r²SCAN run on Rb2TlGaSn4 in Cc finished: volume = 32.5 Å³/atom
r²SCAN run on monoclinic Li₂Ni₁₉Si₆O₃₂ in C2/m finished: shear modulus = 104 GPa, Young's modulus = 266 GPa
GGA-PBEsol run on Zr2C in P42/mnm finished: net moment = 0.00 μB/atom
r²SCAN run on Mg2SiO4 in Fd-3m, (211) surface finished: surface energy = 1.75 J/m2
HSE run on Y2O2(O2) in C2/m finished: calculated least direct gap = 5.91 eV
r2SCAN+rVV10 run on AgCuHgZnBr6 in C2 finished: shear modulus = 5 GPa, Young's modulus = 14 GPa
a learned potential, in random cells that it relaxed and DFT didn't run on SmPd5Ag4 in Cmmm, pair: Ag Pd finished: ordering energy by a learned potential, in cells that it relaxed and DFT didn't = 96 meV per atom
perturbation theory (r2SCAN) run on ZnGeN2 in I-42d, temperature: 300, bands: hse06, carriers: holes, doping: 19 finished: electronic permittivity, as AMSET was given it = 5.6
HSEsol run on stannite Ag₂CdGeSe₄ finished: calculated band gap = 0.81 eV
r2SCAN+U run on monoclinic VWO₄ in P2₁/c finished: net moment = 0.50 μB/atom
r2SCAN+U run on triclinic InV₃O₈ in P1 finished: largest atomic moment = 0.83 μB, magnetisation = 0.16 T
r2SCAN+rVV10 run on rhombohedral FrPbF₃ in R3m finished: net moment = 0.00 μB/atom